Simulation summary

When rhombohedral MgReF6 (R-3) (at 10 GPa) is calculated with DFT (PBEsol) (remark: doubtful: two programs disagree under PBEsol), the maximum spin magnetic moment on a single atom is 2.483 μ_B.
When triclinic CoRh3Bi4P4 (P1) is calculated with MVS, the calculated VBM–CBM gap is 0.0 eV.
When B2PN (Amm2) is calculated with r2SCAN meta-GGA, the directionally averaged hole effective mass (harmonic mean) is 0.608 m_0 and the optical transition energy (median) is 3.960 eV.
We ran r2SCAN meta-GGA on monoclinic MnAu6Ag2 (C2/m) ((100) biaxial strain, ε = +2.4%) and found that its average volume per atom is 18 Å³/atom.
We ran r2SCAN meta-GGA on orthorhombic YCrB4 (Cmmm) and found that its ρ_calc is 5.239 g/cm³, its average nearest-neighbor distance is 1.969 angstrom, its cell parameter a is 7.245 angstrom, its b lattice parameter is 9.346 angstrom, its c is 3.448 angstrom and its average distance from the Y site to its 14 nearest neighbors is 2.689 angstrom. In experiments on YCrB4 (YCrB4 type, Pbam), the density is 5.14 g/cm³.
We ran HSE06@PBE on rhombohedral Hf3Si3N8 (R3) ((0001) biaxial strain, ε = +4.5%) and found that its calculated VBM–CBM gap is 3.8 eV.
When CuAu-ordered CuInS2 (P-4m2) (+1.6% biaxial strain in the (001) plane, other dimensions held) is calculated with evGW0@r²SCAN, the calculated E_g^dir is 0.394 eV and the optical transition energy (median) is 4.494 eV. In experiments on unstrained CuInS2 (chalcopyrite, I-42d), the band gap is 1.55 eV (direct).
When rhombohedral PtNiF2 (R-3m) ((0001) biaxial strain, ε = +2.4%) is calculated with rev-vdW-DF2, the average volume per atom is 15 Å³/atom.
We ran SCAN on tetragonal HfNb2In (P4/mmm) and found that its average volume per atom is 19 Å³/atom.
When Ag7Ga2 (P-3m1) (-1% uniaxial strain along [0001]) is calculated with DFT (PBEsol), the calculated VBM–CBM gap is 0.0 eV.
When rhombohedral Ca2Ag3Ga (R-3m) is calculated with DFT-LDA, the near-Fermi-level density of states (DOS, window half-width ≈ 0.2 eV) is 0.539 states/eV per atom.
We ran r2SCAN meta-GGA on tetragonal AuGaTe2 (I-42d) and found that its G_VRH is 21.38 GPa, its modulus of elasticity (Hill average) is 56.67 GPa, its second-order elastic constant C11 is 73.35 GPa, its second-order elastic constant C12 is 45.08 GPa, its second-order elastic constant C13 is 44.98 GPa and its second-order elastic constant C33 is 69.82 GPa.
When cubic CaSc2O4 (Fd-3m) is calculated with HSE06+BSE, the E_b (lowest direct exciton) is 0.691 eV, the lowest optically allowed excitonic transition energy is 5.166 eV and the n_BSE(589 nm) is 2.033.
We ran MACE-MPA-0 (machine-learned potential) on tetragonal SrCo2SiGe (I4mm) and found that its lowest zone-center optical phonon frequency (negative if imaginary) is 128.5 cm-1.
We ran rVV10 on SnWS3Se (R3m) and found that its near-Fermi-level density of states (DOS, window half-width ≈ 0.2 eV) is 0.126 states/eV per atom.
We ran r²SCAN+D3(BJ) on orthorhombic SeO3 (Cmcm) (remark: doubtful) and found that its directionally averaged hole effective mass (harmonic mean) is 3.287 m_0.